DFT results

At the r²SCAN+rVV10 level, the reaction [C2H3O2]* + RuCp2 → C5H5* + [C2H3O2]Ru(C5H5) (RuCp2 = bis(cyclopentadienyl)ruthenium) at a full inhibitor layer of acetic acid (bound by AcOH + OH* → C2H3O2* + H2O; 3.4 per nm²), less one molecule per cell, on OH-terminated amorphous SiO$_{2}$ (4.1 OH nm⁻²) (1.45 nm² of surface per supercell) (remark: not checked against measurements; from a constrained structure, not a true saddle; one patch of a glass that a learned potential made; the slab has a lower form) shows a saddle-point energy relative to the isolated reactants of 2.41 eV and a barrier height measured from the adsorbed state of 3.02 eV.